α-cristobalite SiO2(101) with 4.9 single silanols per nm² after addition of 0.6 HCl per nm², recoil ejection of H2O from the surface, H2O given 0.7042 eV along the outward surface normal as one unit, without covalent bonds to the substrate, O 0.34 Å beneath the top atom, 1.63 nm² cell, T = 0 K, one MD run
functional: r2SCAN molecular dynamics
remark: may be off, as the trajectory didn't conserve energy well
normal translational energy of H2O at t = 19.3 fs: 0.61 eV
normal translational energy of H2O at t = 40.3 fs: 0.44 eV
normal translational energy of H2O at t = 65.8 fs: 0.30 eV
normal translational energy of H2O at t = 95.8 fs: 0.21 eV

reconstructed variant of OH-bearing amorphous Al2O3, recoil ejection of H2O from the surface, 1.923 eV of recoil energy imparted along the outward normal to the entire H2O moiety, attached via 1 O–Al bond with its O lying 1.98 Å beneath the topmost atom, 1.11 nm² simulation cell, 0 K, single run
functional: r2SCAN molecular dynamics
remark: may be off, as the trajectory didn't conserve energy well; a learned potential made the glass
normal translational energy of H2O at t = 206.8 fs: 0.11 eV